Simulation summary

## Hf2SnB2 (R-3m)
r²SCAN results
room-temperature resistivity: 13.8 micro-ohm cm

## Ti4GeN3 (P63/mmc)
r²SCAN results
room-temperature resistivity: 32.2 micro-ohm cm

## LiZr2ON2 (I4/mmm)
PBEsol results
room-temperature resistivity: 25.0 micro-ohm cm

## SmPd4Ag5 (P4/mmm)
r²SCAN results
room-temperature resistivity: 7.5 micro-ohm cm

## Y4InS3 (Pm-3m)
r²SCAN results
room-temperature resistivity: 29.8 micro-ohm cm

## Zr3BSe2 (P63/mmc)
r²SCAN results
room-temperature resistivity: 25.2 micro-ohm cm

## antiperovskite Ni3ZnN
r²SCAN results
room-temperature resistivity: 58.8 micro-ohm cm

## Rh2InP (Pmmn)
PBEsol results
room-temperature resistivity: 14.9 micro-ohm cm

## HoNbB4 (P6/mmm)
r²SCAN results
room-temperature resistivity: 8.5 micro-ohm cm

## Rb5O (P4/mbm)
PBEsol results
room-temperature resistivity: 17.5 micro-ohm cm

## Y8N7 (Fm-3m)
r²SCAN results
room-temperature resistivity: 27.8 micro-ohm cm

## fluorite-type ScH2 (Fm-3m)
r²SCAN results
room-temperature resistivity: 14.8 micro-ohm cm